Simulation summary

Q: What does r²SCAN+rVV10 give for ScPSe₃S (P1̄, #2)?
A: The principal component of the electric field gradient at the sulfur site is 17.5 ×10²¹ V/m², the EFG asymmetry parameter η at the S site is 0.11, the magnitude of the S quadrupole coupling constant is 29.3 MHz and the max. NQR freq. (S) is 14.7 MHz.

Q: What does r²SCAN+U give for Co₂Cr₃O₁₂ (Pbcn, #60)?
A: The principal component of the electric field gradient at the cobalt site is 13.5 ×10²¹ V/m², the EFG asymmetry parameter η at the Co site is 0.05, the magnitude of the Co quadrupole coupling constant is 137 MHz and the max. NQR freq. (Co) is 29.4 MHz.

Task: estimate the DFT (r2SCAN) result for NbFeAs (Pnma, #62).
Answer: principal component of the electric field gradient at the niobium site -3.33 ×10²¹ V/m², EFG asymmetry parameter η at the Nb site 0.33, magnitude of the Nb quadrupole coupling constant 25.7 MHz, max. NQR freq. (Nb) 4.25 MHz, principal component of the electric field gradient at the iron site -2.25 ×10²¹ V/m² and EFG asymmetry parameter η at the Fe site 0.51

Task: estimate the r²SCAN+U result for Ce2NCl3 (Ibam).
Answer: principal component of the electric field gradient at the nitrogen site -0.60 ×10²¹ V/m², EFG asymmetry parameter η at the N site 0.23, magnitude of the N quadrupole coupling constant 0.298 MHz and max. NQR freq. (N) 0.241 MHz